Relaxed structures from a DFT study of these cases:
- a layer of atomic F on the Al-terminated RuAl(100) surface; 5.6 F atoms/nm²
- subsurface interstitial F under the Al-terminated RuAl(100) surface
- inward diffusion of F at the Al-terminated RuAl(100) surface
- outward diffusion of F at the Al-terminated RuAl(100) surface
- the transition state for diffusion of F into the Al-terminated RuAl(100) surface

They can include metastable forms, forms that only their symmetry keeps from distorting, and reference structures, such as a clean host or a free molecule. Many lattices were held, and may come from another functional. Learned potentials proposed many of the starting structures, and made any amorphous part.

A slab (40 Al, 4 F and 32 Ru atoms), relaxed in rev-vdW-DF2 with the first 24 atoms held:
76
Lattice="8.4615 0 0 0 8.4615 0 0 0 25.5" pbc="T T F"
Al 0 0 5.5
Al 4.231 0 5.5
Al 2.115 2.115 5.5
Al 6.346 2.115 5.5
Al 0 4.231 5.5
Al 4.231 4.231 5.5
Al 2.115 6.346 5.5
Al 6.346 6.346 5.5
Ru 2.115 0 6.996
Ru 6.346 0 6.996
Ru 0 2.115 6.996
Ru 4.231 2.115 6.996
Ru 2.115 4.231 6.996
Ru 6.346 4.231 6.996
Ru 0 6.346 6.996
Ru 4.231 6.346 6.996
Al 0 0 8.492
Al 4.231 0 8.492
Al 2.115 2.115 8.492
Al 6.346 2.115 8.492
Al 0 4.231 8.492
Al 4.231 4.231 8.492
Al 2.115 6.346 8.492
Al 6.346 6.346 8.492
Ru 2.117 0.003 9.981
Ru 6.348 0 9.987
Ru 0.003 2.117 9.981
Ru 4.227 2.119 9.982
Ru 2.119 4.227 9.982
Ru 6.343 4.229 9.981
Ru 0 6.347 9.987
Ru 4.229 6.343 9.981
Al 0.026 0.025 11.472
Al 4.229 0.014 11.454
Al 2.121 2.121 11.486
Al 6.334 2.118 11.458
Al 0.014 4.228 11.454
Al 4.225 4.225 11.486
Al 2.118 6.333 11.458
Al 6.323 6.322 11.472
Ru 6.33 0.016 12.895
Ru 0.017 6.329 12.897
Ru 4.233 2.113 12.995
Ru 8.453 2.153 12.962
Ru 2.113 4.232 12.995
Ru 6.357 4.196 12.957
Ru 4.197 6.357 12.958
Ru 2.154 8.453 12.962
Al 0.201 0.199 14.396
Al 6.133 6.13 14.429
Al 2.142 2.142 14.51
Al 6.352 2.119 14.514
Al 4.204 4.203 14.503
Al 8.455 4.227 14.503
Al 2.12 6.352 14.514
Al 4.228 8.455 14.504
F 7.39 7.399 14.936
Ru 4.264 2.105 16.072
Ru 8.413 2.092 16.07
Ru 6.377 4.239 16.074
Ru 2.105 4.264 16.07
Ru 4.239 6.377 16.074
Ru 2.093 8.414 16.07
Ru 6.232 0.116 16.343
Ru 0.114 6.234 16.336
Al 2.114 2.116 17.276
Al 4.241 4.242 17.297
Al 0.028 0.028 17.421
Al 8.461 4.133 17.429
Al 4.13 8.46 17.433
Al 2.195 6.335 17.649
Al 6.289 6.289 17.632
Al 6.335 2.198 17.653
F 6.365 2.351 19.347
F 6.244 6.241 19.327
F 2.343 6.362 19.344

A slab (40 Al, 4 F and 32 Ru atoms), relaxed in rev-vdW-DF2 with the first 24 atoms held:
76
Lattice="8.4615 0 0 0 8.4615 0 0 0 25.5" pbc="T T F"
Al 0 0 5.5
Al 4.231 0 5.5
Al 2.115 2.115 5.5
Al 6.346 2.115 5.5
Al 0 4.231 5.5
Al 4.231 4.231 5.5
Al 2.115 6.346 5.5
Al 6.346 6.346 5.5
Ru 2.115 0 6.996
Ru 6.346 0 6.996
Ru 0 2.115 6.996
Ru 4.231 2.115 6.996
Ru 2.115 4.231 6.996
Ru 6.346 4.231 6.996
Ru 0 6.346 6.996
Ru 4.231 6.346 6.996
Al 0 0 8.492
Al 4.231 0 8.492
Al 2.115 2.115 8.492
Al 6.346 2.115 8.492
Al 0 4.231 8.492
Al 4.231 4.231 8.492
Al 2.115 6.346 8.492
Al 6.346 6.346 8.492
Ru 2.113 0.002 9.983
Ru 6.349 0.002 9.98
Ru 0.007 2.109 9.982
Ru 4.228 2.115 9.982
Ru 2.113 4.228 9.98
Ru 6.346 4.231 9.995
Ru 0.001 6.349 9.982
Ru 4.232 6.344 9.985
Al 0.006 4.215 11.448
Al 0.011 0 11.486
Al 4.218 0.004 11.46
Al 2.116 2.105 11.486
Al 6.362 2.11 11.451
Al 4.193 4.217 11.471
Al 2.112 6.357 11.464
Al 6.359 6.382 11.472
Ru 6.357 4.221 12.861
Ru 4.208 6.37 12.926
Ru 6.345 0.046 12.952
Ru 0.004 2.114 13.001
Ru 4.252 2.096 12.968
Ru 2.065 4.231 12.956
Ru 0.017 6.323 12.968
Ru 2.118 8.458 12.992
Al 4.011 4.074 14.395
Al 6.516 6.582 14.427
Al 0.03 0.014 14.502
Al 4.251 0.005 14.491
Al 2.102 2.084 14.509
Al 6.364 2.1 14.518
Al 0.012 4.216 14.514
Al 2.111 6.324 14.51
F 5.492 5.106 14.911
Ru 2.135 8.416 16.041
Ru 4.31 2.125 16.059
Ru 8.445 2.109 16.102
Ru 2.153 4.246 16.076
Ru 8.457 6.281 16.074
Ru 6.347 8.443 16.08
Ru 4.182 6.402 16.206
Ru 6.515 4.048 16.445
Al 2.155 2.082 17.278
Al 0.021 8.413 17.301
Al 4.237 0.036 17.366
Al 4.225 4.193 17.413
Al 0.161 4.224 17.493
Al 2.105 6.35 17.577
Al 6.404 6.377 17.624
Al 6.36 1.964 17.718
F 2.048 6.336 19.28
F 6.381 6.468 19.318
F 6.313 1.766 19.404

A slab (40 Al, 4 F and 32 Ru atoms), relaxed in rev-vdW-DF2 with the first 24 atoms held:
76
Lattice="8.4615 0 0 0 8.4615 0 0 0 25.5" pbc="T T F"
Al 0 0 5.5
Al 4.231 0 5.5
Al 2.115 2.115 5.5
Al 6.346 2.115 5.5
Al 0 4.231 5.5
Al 4.231 4.231 5.5
Al 2.115 6.346 5.5
Al 6.346 6.346 5.5
Ru 2.115 0 6.996
Ru 6.346 0 6.996
Ru 0 2.115 6.996
Ru 4.231 2.115 6.996
Ru 2.115 4.231 6.996
Ru 6.346 4.231 6.996
Ru 0 6.346 6.996
Ru 4.231 6.346 6.996
Al 0 0 8.492
Al 4.231 0 8.492
Al 2.115 2.115 8.492
Al 6.346 2.115 8.492
Al 0 4.231 8.492
Al 4.231 4.231 8.492
Al 2.115 6.346 8.492
Al 6.346 6.346 8.492
Ru 2.116 0 9.986
Ru 6.35 0.003 9.978
Ru 0.009 2.107 9.978
Ru 4.227 2.116 9.985
Ru 2.113 4.228 9.979
Ru 6.346 4.232 9.994
Ru 4.23 6.345 9.988
Ru 8.46 6.349 9.985
Al 6.364 2.105 11.443
Al 0.015 4.213 11.445
Al 4.226 0.004 11.468
Al 2.117 2.105 11.489
Al 4.182 4.226 11.473
Al 2.105 6.352 11.471
Al 6.346 6.396 11.47
Al 0.015 8.46 11.488
Ru 6.355 4.226 12.817
Ru 6.356 0.056 12.947
Ru 4.199 6.369 12.948
Ru 0.005 2.116 13.001
Ru 4.257 2.108 12.977
Ru 2.065 4.223 12.967
Ru 8.457 6.315 12.979
Ru 2.124 8.458 12.992
Al 4.011 4.076 14.43
Al 6.465 6.566 14.422
Al 4.257 0.024 14.484
Al 2.118 2.076 14.518
Al 6.368 2.133 14.524
Al 0.01 4.213 14.537
Al 2.063 6.32 14.501
Al 0.057 8.457 14.497
F 5.641 4.915 14.85
Ru 6.38 0.019 15.998
Ru 4.191 6.353 15.996
Ru 4.334 2.085 16.123
Ru 8.455 2.111 16.073
Ru 2.146 4.231 16.095
Ru 8.434 6.276 16.112
Ru 2.183 8.404 16.07
Ru 6.48 4.141 16.678
Al 2.164 2.059 17.294
Al 0.038 8.425 17.283
Al 4.191 4.188 17.44
Al 4.326 8.374 17.442
Al 2.122 6.339 17.519
Al 6.291 6.483 17.538
Al 0.179 4.188 17.551
Al 6.399 1.978 17.749
F 5.223 7.393 18.831
F 2.198 6.318 19.228
F 6.469 1.58 19.402

A slab (40 Al, 4 F and 32 Ru atoms), relaxed in rev-vdW-DF2 with the first 24 atoms held:
76
Lattice="8.4615 0 0 0 8.4615 0 0 0 25.5" pbc="T T F"
Al 0 0 5.5
Al 4.231 0 5.5
Al 2.115 2.115 5.5
Al 6.346 2.115 5.5
Al 0 4.231 5.5
Al 4.231 4.231 5.5
Al 2.115 6.346 5.5
Al 6.346 6.346 5.5
Ru 2.115 0 6.996
Ru 6.346 0 6.996
Ru 0 2.115 6.996
Ru 4.231 2.115 6.996
Ru 2.115 4.231 6.996
Ru 6.346 4.231 6.996
Ru 0 6.346 6.996
Ru 4.231 6.346 6.996
Al 0 0 8.492
Al 4.231 0 8.492
Al 2.115 2.115 8.492
Al 6.346 2.115 8.492
Al 0 4.231 8.492
Al 4.231 4.231 8.492
Al 2.115 6.346 8.492
Al 6.346 6.346 8.492
Ru 6.346 0.005 9.98
Ru 4.234 2.116 9.984
Ru 8.46 2.119 9.978
Ru 2.116 4.23 9.984
Ru 6.339 4.226 9.982
Ru 0.001 6.346 9.991
Ru 4.234 6.343 9.98
Ru 2.116 8.46 9.985
Al 6.344 6.334 11.447
Al 4.236 0.008 11.464
Al 8.453 0.039 11.464
Al 2.129 2.119 11.465
Al 6.339 2.121 11.486
Al 4.227 4.215 11.485
Al 8.441 4.225 11.452
Al 2.156 6.335 11.47
Ru 2.133 0.017 12.944
Ru 0.006 2.163 12.946
Ru 0.001 6.346 12.857
Ru 4.285 6.339 12.946
Ru 4.229 2.107 12.997
Ru 2.088 4.213 12.978
Ru 6.335 4.236 13.007
Ru 6.333 8.446 12.961
Al 8.365 0.172 14.366
Al 2.313 6.223 14.379
Al 2.128 2.114 14.504
Al 6.323 2.13 14.498
Al 4.203 4.181 14.503
Al 8.442 4.218 14.499
Al 6.335 6.361 14.509
Al 4.231 8.443 14.496
F 0.78 7.075 15.009
Ru 0.01 2.074 15.991
Ru 6.333 4.272 16.03
Ru 4.179 6.331 16.023
Ru 6.361 8.432 16.021
Ru 4.244 2.064 16.105
Ru 1.984 4.265 16.13
Ru 2.195 8.456 16.251
Ru 8.248 6.109 16.63
Al 2.108 2.141 17.34
Al 4.178 4.214 17.27
Al 8.419 0.01 17.384
Al 6.375 2.118 17.379
Al 4.312 8.404 17.489
Al 6.094 6.438 17.631
Al 8.334 3.952 17.662
Al 2.153 6.285 17.698
F 7.245 2.97 18.897
F 5.183 7.502 18.939
F 2.367 6.225 19.388

A slab (40 Al, 4 F and 32 Ru atoms), relaxed in rev-vdW-DF2 with the first 24 atoms held:
76
Lattice="8.4615 0 0 0 8.4615 0 0 0 25.5" pbc="T T F"
Al 0 0 5.5
Al 4.231 0 5.5
Al 2.115 2.115 5.5
Al 6.346 2.115 5.5
Al 0 4.231 5.5
Al 4.231 4.231 5.5
Al 2.115 6.346 5.5
Al 6.346 6.346 5.5
Ru 2.115 0 6.996
Ru 6.346 0 6.996
Ru 0 2.115 6.996
Ru 4.231 2.115 6.996
Ru 2.115 4.231 6.996
Ru 6.346 4.231 6.996
Ru 0 6.346 6.996
Ru 4.231 6.346 6.996
Al 0 0 8.492
Al 4.231 0 8.492
Al 2.115 2.115 8.492
Al 6.346 2.115 8.492
Al 0 4.231 8.492
Al 4.231 4.231 8.492
Al 2.115 6.346 8.492
Al 6.346 6.346 8.492
Ru 6.343 0.004 9.979
Ru 4.238 2.121 9.983
Ru 8.458 2.117 9.983
Ru 2.118 4.227 9.98
Ru 6.345 4.23 9.984
Ru 0.003 6.348 9.985
Ru 4.231 6.343 9.982
Ru 2.116 8.46 9.991
Al 4.234 0.013 11.449
Al 2.131 2.115 11.449
Al 8.422 0.015 11.468
Al 6.35 2.13 11.491
Al 4.241 4.228 11.486
Al 8.45 4.226 11.465
Al 2.128 6.303 11.471
Al 6.342 6.337 11.461
Ru 2.117 0 12.853
Ru 6.295 0.002 12.944
Ru 8.44 6.331 12.935
Ru 0.028 2.133 12.978
Ru 4.233 2.113 13.006
Ru 2.116 4.169 12.954
Ru 6.348 4.24 12.994
Ru 4.252 6.364 12.967
Al 8.262 0.125 14.385
Al 2.228 6.138 14.374
Al 4.24 0.019 14.512
Al 2.142 2.122 14.539
Al 6.343 2.164 14.521
Al 0.01 4.242 14.493
Al 4.259 4.206 14.502
Al 6.354 6.371 14.517
F 1.353 7.685 14.96
Ru 6.377 0.037 16.021
Ru 4.194 6.407 16.012
Ru 0.053 2.118 16.057
Ru 4.257 2.08 16.114
Ru 2.117 4.283 16.053
Ru 6.37 4.269 16.071
Ru 8.439 6.326 16.245
Ru 2.338 0.103 16.63
Al 4.258 4.267 17.273
Al 8.437 0.062 17.414
Al 0.005 4.205 17.359
Al 6.287 6.4 17.447
Al 6.391 2.152 17.499
Al 2.134 2.301 17.48
Al 2.178 6.273 17.69
Al 4.495 8.361 17.666
F 5.465 7.288 18.924
F 6.34 2.078 19.212
F 2.231 5.968 19.367

A slab (40 Al, 4 F and 32 Ru atoms), relaxed in rev-vdW-DF2 with the first 24 atoms held:
76
Lattice="8.4615 0 0 0 8.4615 0 0 0 25.5" pbc="T T F"
Al 0 0 5.5
Al 4.231 0 5.5
Al 2.115 2.115 5.5
Al 6.346 2.115 5.5
Al 0 4.231 5.5
Al 4.231 4.231 5.5
Al 2.115 6.346 5.5
Al 6.346 6.346 5.5
Ru 2.115 0 6.996
Ru 6.346 0 6.996
Ru 0 2.115 6.996
Ru 4.231 2.115 6.996
Ru 2.115 4.231 6.996
Ru 6.346 4.231 6.996
Ru 0 6.346 6.996
Ru 4.231 6.346 6.996
Al 0 0 8.492
Al 4.231 0 8.492
Al 2.115 2.115 8.492
Al 6.346 2.115 8.492
Al 0 4.231 8.492
Al 4.231 4.231 8.492
Al 2.115 6.346 8.492
Al 6.346 6.346 8.492
Ru 6.343 0.004 9.979
Ru 4.237 2.12 9.983
Ru 8.458 2.118 9.982
Ru 2.118 4.227 9.98
Ru 6.344 4.229 9.983
Ru 0.002 6.347 9.985
Ru 4.231 6.343 9.981
Ru 2.115 8.46 9.99
Al 4.232 0.013 11.451
Al 8.426 0.018 11.468
Al 2.131 2.114 11.451
Al 6.348 2.13 11.49
Al 4.24 4.227 11.486
Al 8.451 4.228 11.464
Al 2.13 6.307 11.471
Al 6.344 6.337 11.458
Ru 2.117 0.001 12.87
Ru 6.296 0.002 12.944
Ru 8.442 6.334 12.931
Ru 0.025 2.141 12.974
Ru 4.233 2.113 13.007
Ru 2.116 4.171 12.954
Ru 6.349 4.241 12.996
Ru 4.26 6.362 12.961
Al 8.27 0.138 14.374
Al 2.243 6.146 14.361
Al 4.235 0.014 14.509
Al 2.137 2.117 14.536
Al 6.339 2.164 14.522
Al 0.011 4.244 14.495
Al 4.26 4.204 14.503
Al 6.354 6.371 14.518
F 1.289 7.619 15.007
Ru 6.378 0.033 16.015
Ru 4.193 6.404 16.011
Ru 0.049 2.116 16.056
Ru 4.253 2.078 16.116
Ru 2.111 4.286 16.05
Ru 6.369 4.268 16.075
Ru 8.42 6.311 16.283
Ru 2.332 0.107 16.6
Al 4.254 4.264 17.27
Al 8.43 0.065 17.417
Al 0.005 4.188 17.373
Al 6.385 2.148 17.495
Al 2.13 2.301 17.47
Al 6.269 6.402 17.459
Al 4.488 8.365 17.647
Al 2.185 6.272 17.689
F 5.444 7.308 18.925
F 6.357 2.08 19.209
F 2.254 5.996 19.37

A slab (40 Al, 4 F and 32 Ru atoms), relaxed in rev-vdW-DF2 with the first 24 atoms held:
76
Lattice="8.4615 0 0 0 8.4615 0 0 0 25.5" pbc="T T F"
Al 0 0 5.5
Al 4.231 0 5.5
Al 2.115 2.115 5.5
Al 6.346 2.115 5.5
Al 0 4.231 5.5
Al 4.231 4.231 5.5
Al 2.115 6.346 5.5
Al 6.346 6.346 5.5
Ru 2.115 0 6.996
Ru 6.346 0 6.996
Ru 0 2.115 6.996
Ru 4.231 2.115 6.996
Ru 2.115 4.231 6.996
Ru 6.346 4.231 6.996
Ru 0 6.346 6.996
Ru 4.231 6.346 6.996
Al 0 0 8.492
Al 4.231 0 8.492
Al 2.115 2.115 8.492
Al 6.346 2.115 8.492
Al 0 4.231 8.492
Al 4.231 4.231 8.492
Al 2.115 6.346 8.492
Al 6.346 6.346 8.492
Ru 2.113 0.004 9.984
Ru 6.35 0.001 9.98
Ru 0.001 2.113 9.982
Ru 4.227 2.113 9.979
Ru 2.113 4.228 9.981
Ru 6.345 4.232 9.984
Ru 0.003 6.349 9.981
Ru 4.231 6.346 9.988
Al 0.008 0.01 11.485
Al 4.219 0.002 11.454
Al 2.102 2.113 11.486
Al 6.356 2.112 11.458
Al 0.003 4.216 11.459
Al 4.21 4.204 11.466
Al 2.117 6.36 11.457
Al 6.376 6.363 11.467
Ru 4.231 2.074 12.944
Ru 6.358 4.217 12.917
Ru 4.228 6.353 12.89
Ru 2.117 0.001 13.01
Ru 6.337 0.027 12.954
Ru 8.453 2.117 13.001
Ru 2.081 4.247 12.967
Ru 0.049 6.341 12.951
Al 4.081 4.062 14.358
Al 6.551 6.487 14.377
Al 0.033 0.021 14.508
Al 4.228 0.008 14.492
Al 2.072 2.103 14.506
Al 6.334 2.12 14.502
Al 8.452 4.24 14.503
Al 2.106 6.36 14.518
F 5.188 5.412 15.065
Ru 4.235 2.153 15.99
Ru 6.293 8.42 16.014
Ru 8.415 2.127 16.078
Ru 2.134 4.313 16.064
Ru 8.435 6.327 16.07
Ru 2.157 8.436 16.145
Ru 6.419 4.139 16.364
Ru 4.066 6.567 16.463
Al 2.11 2.154 17.268
Al 8.425 8.459 17.279
Al 0.084 4.235 17.41
Al 4.174 4.216 17.415
Al 6.284 1.993 17.501
Al 4.311 0.216 17.607
Al 1.966 6.357 17.716
Al 6.4 6.411 17.658
F 5.302 1.168 18.934
F 1.76 6.252 19.402
F 6.495 6.527 19.351

A slab (40 Al, 4 F and 32 Ru atoms), relaxed in rev-vdW-DF2 with the first 24 atoms held:
76
Lattice="8.4615 0 0 0 8.4615 0 0 0 25.5" pbc="T T F"
Al 0 0 5.5
Al 4.231 0 5.5
Al 2.115 2.115 5.5
Al 6.346 2.115 5.5
Al 0 4.231 5.5
Al 4.231 4.231 5.5
Al 2.115 6.346 5.5
Al 6.346 6.346 5.5
Ru 2.115 0 6.996
Ru 6.346 0 6.996
Ru 0 2.115 6.996
Ru 4.231 2.115 6.996
Ru 2.115 4.231 6.996
Ru 6.346 4.231 6.996
Ru 0 6.346 6.996
Ru 4.231 6.346 6.996
Al 0 0 8.492
Al 4.231 0 8.492
Al 2.115 2.115 8.492
Al 6.346 2.115 8.492
Al 0 4.231 8.492
Al 4.231 4.231 8.492
Al 2.115 6.346 8.492
Al 6.346 6.346 8.492
Ru 2.113 0.003 9.985
Ru 6.349 0.004 9.978
Ru 0.003 2.11 9.983
Ru 4.226 2.114 9.98
Ru 2.112 4.227 9.981
Ru 6.345 4.232 9.986
Ru 0.004 6.348 9.98
Ru 4.233 6.345 9.985
Al 0.008 0 11.487
Al 4.219 0.006 11.458
Al 2.108 2.11 11.492
Al 6.356 2.116 11.454
Al 0.003 4.211 11.456
Al 4.194 4.205 11.469
Al 2.118 6.355 11.459
Al 6.377 6.381 11.465
Ru 6.339 0.048 12.946
Ru 6.348 4.232 12.884
Ru 4.229 6.356 12.903
Ru 4.24 2.081 12.963
Ru 8.454 2.11 13.007
Ru 2.064 4.239 12.971
Ru 0.049 6.324 12.957
Ru 2.118 8.456 13.003
Al 4.046 4.084 14.374
Al 6.524 6.515 14.362
Al 0.048 0.016 14.523
Al 2.07 2.083 14.522
Al 6.355 2.155 14.52
Al 8.44 4.188 14.531
Al 2.162 6.35 14.532
Al 4.205 8.442 14.511
F 5.374 5.22 15.043
Ru 6.318 8.446 15.941
Ru 4.258 2.137 15.994
Ru 0.018 6.289 15.993
Ru 8.415 2.081 16.149
Ru 2.141 4.274 16.065
Ru 2.126 8.417 16.152
Ru 4.198 6.465 16.439
Ru 6.437 4.145 16.598
Al 2.128 2.11 17.286
Al 8.404 8.372 17.403
Al 4.286 0.144 17.528
Al 0.151 4.221 17.464
Al 4.15 4.168 17.46
Al 6.269 1.942 17.558
Al 2.066 6.345 17.645
Al 6.51 6.497 17.565
F 5.266 1.029 18.92
F 7.466 7.496 18.867
F 1.808 6.178 19.33

A slab (40 Al, 4 F and 32 Ru atoms), relaxed in rev-vdW-DF2 with the first 24 atoms held:
76
Lattice="8.4615 0 0 0 8.4615 0 0 0 25.5" pbc="T T F"
Al 0 0 5.5
Al 4.231 0 5.5
Al 2.115 2.115 5.5
Al 6.346 2.115 5.5
Al 0 4.231 5.5
Al 4.231 4.231 5.5
Al 2.115 6.346 5.5
Al 6.346 6.346 5.5
Ru 2.115 0 6.996
Ru 6.346 0 6.996
Ru 0 2.115 6.996
Ru 4.231 2.115 6.996
Ru 2.115 4.231 6.996
Ru 6.346 4.231 6.996
Ru 0 6.346 6.996
Ru 4.231 6.346 6.996
Al 0 0 8.492
Al 4.231 0 8.492
Al 2.115 2.115 8.492
Al 6.346 2.115 8.492
Al 0 4.231 8.492
Al 4.231 4.231 8.492
Al 2.115 6.346 8.492
Al 6.346 6.346 8.492
Ru 2.114 0.001 9.985
Ru 6.349 0.005 9.978
Ru 0.006 2.108 9.982
Ru 4.226 2.115 9.981
Ru 2.111 4.227 9.98
Ru 6.345 4.232 9.989
Ru 0.004 6.347 9.981
Ru 4.234 6.344 9.985
Al 6.356 2.116 11.45
Al 4.219 0.009 11.462
Al 2.113 2.107 11.492
Al 0.003 4.211 11.452
Al 4.186 4.213 11.47
Al 2.115 6.355 11.464
Al 6.369 6.388 11.464
Al 0.011 8.456 11.487
Ru 6.344 0.054 12.939
Ru 6.343 4.237 12.854
Ru 4.222 6.361 12.921
Ru 4.246 2.097 12.972
Ru 8.457 2.107 13.002
Ru 2.058 4.234 12.967
Ru 0.034 6.316 12.967
Ru 2.119 8.455 12.999
Al 4.025 4.115 14.393
Al 6.491 6.534 14.372
Al 0.049 0.007 14.515
Al 2.075 2.081 14.516
Al 6.366 2.141 14.517
Al 8.45 4.173 14.535
Al 2.166 6.34 14.528
Al 4.217 8.44 14.503
F 5.555 5.034 14.966
Ru 6.34 8.443 15.944
Ru 4.272 2.127 15.991
Ru 0.027 6.27 15.991
Ru 8.419 2.073 16.146
Ru 2.142 4.25 16.074
Ru 2.13 8.41 16.124
Ru 4.25 6.409 16.323
Ru 6.444 4.131 16.711
Al 2.139 2.085 17.284
Al 8.425 8.356 17.401
Al 4.286 0.086 17.471
Al 0.176 4.207 17.505
Al 4.149 4.161 17.468
Al 6.26 1.909 17.598
Al 2.121 6.345 17.586
Al 6.518 6.486 17.567
F 5.224 0.946 18.905
F 7.491 7.487 18.863
F 1.948 6.23 19.287
